At the r²SCAN+rVV10 level, the etch step (*GeCl)(*Si)2SiCl + H(g) → Si-H-Si, with the radical bridging the two atoms whose bond has parted (H• breaking the Si-Si back bond) on (100)-(2×1) Si0.5Ge0.5 with one Cl on each dimer atom (r(Si–Cl) 2.05 Å, r(Si–Si) 2.35 and 2.36 Å, r(Si–Ge) 2.47 Å in the initial state, 1.22 nm² cell) (remark: not checked against measurements; its electronic state is in doubt; one random arrangement of the alloy) shows a reaction energy (from the separated reactants to the product) of -0.66 eV.
According to r²SCAN+rVV10, the etch step (*Si)2(*SiI)SiI → the surface without it + SiI2(g) (SiI2 leaving, with its neighbour's I) on Si(100)-(2×1) slab fully I-capped at the dimers, one I per dimer atom (periodic surface cell, 1.18 nm² in area) (remark: not checked against measurements; for the first to leave a perfect terrace; includes the strain of a crowded layer; the product is barely a minimum) has a reaction energy (to the adsorbed products, before desorption) of 4.37 eV.